Computed values

PdLi2H4 in I4/mmm, (101) face, 7.4 Å thick layer by HSE06 hybrid DFT → E_vac − E_CBM 3.24 eV
fluorite cadmium(II) fluoride, (110) face, 9.5 Å thick layer by DFT (PBEsol) → E_vac − E_CBM 4.52 eV; vs expt.: CdF2 (fluorite, Fm-3m): electron affinity 4 eV (single crystal, photoemission yield)
Ge4Si3C in P3m1, (11-20) surface, 7.6 Å film by DFT (PBE) → E_vac − E_CBM 4.45 eV
hafnium dioxide in P42/nmc, (100) face, 3.6 Å thick layer by DFT (PBEsol) → E_vac − E_CBM 2.39 eV; vs expt.: HfO2 (phase not stated): electron affinity 2.5 eV
CrOCl, sheet by PBE+U → E_vac − E_CBM 4.60 eV
GaAlO3 in R3c, (11-20) surface, 7.4 Å film by DFT (PBE) → E_vac − E_CBM 4.89 eV
KAlMo2O8 in P-3m1, (10-10) surface, 4.9 Å film by r2SCAN meta-GGA → E_vac − E_CBM 5.89 eV
silver bismuth disulfide in R-3m, (11-20) face, 8.3 Å thick layer by HSE06 hybrid DFT → E_vac − E_CBM 3.17 eV
cuprous sulfide, (001) thin film, around 8 Å in thickness by HSE06 hybrid DFT → E_vac − E_CBM 3.10 eV
In5GaS6, sheet by HSE06 hybrid DFT (remark: doubtful) → E_vac − E_CBM 3.93 eV
cubic K2SiF6 in Fm-3m, (110) surface, 11.4 Å film by DFT (PBEsol) → E_vac − E_CBM 1.35 eV
silicon dioxide, (0001) thin film, thickness ~13 Å, S replacing the outermost O atoms by HSE06@PBE → E_vac − E_CBM 3.69 eV
ordered SiAs0.5P0.5, two-dimensional crystal by DFT (PBE) (remark: doubtful) → E_vac − E_CBM 3.87 eV
GeSiN2O in P21, (100) face, 9.7 Å thick layer by DFT (PBE) → E_vac − E_CBM 3.98 eV
CsCl-type CsI in Pm-3m, (110) surface, 19.1 Å film by RPBE+D3(BJ) → E_vac − E_CBM 1.19 eV; vs expt.: CsI (Pm-3m): electron affinity 0.1 eV
ZrBa2S4 in I4/mmm, (100) face, 7.4 Å thick layer by HSE06@PBE → E_vac − E_CBM 2.89 eV
zinc-blende InP in F-43m, (110) surface, 8.4 Å film by r2SCAN meta-GGA → E_vac − E_CBM 3.84 eV; vs expt.: electron affinity 4.38 eV (single crystal, (110) face, photoelectric threshold minus gap)
ordered HgS0.8Se0.2 in I-4m2, (100) face, 8.4 Å thick layer by DFT (PBEsol) → E_vac − E_CBM 4.83 eV
ordered In0.6Al0.4P0.6As0.4 in R3m, (11-20) face, 4.1 Å thick layer by WC → E_vac − E_CBM 3.51 eV
zinc-blende ZnO, (110) face, 6.5 Å thick layer by DFT (PBE) → E_vac − E_CBM 4.65 eV; vs expt.: ZnO (P63mc): electron affinity 4.17 eV (from conduction band minimum versus vacuum)
Mo2SSe3 in Pmn21, sheet, 1 layer by PBE+D3(BJ) (remark: doubtful) → E_vac − E_CBM 4.00 eV
germanium(IV) sulfide in P42/nmc, two-dimensional crystal, layer number N = 1 by r²SCAN+D3(BJ) → E_vac − E_CBM 4.02 eV
ordered Zn0.5Hg0.5Te in R3m, (11-20) face, 6.8 Å thick layer by DFT (PBE) → E_vac − E_CBM 4.08 eV
BAs in Fmm2, sheet, 1 layer by rVV10 → E_vac − E_CBM 4.20 eV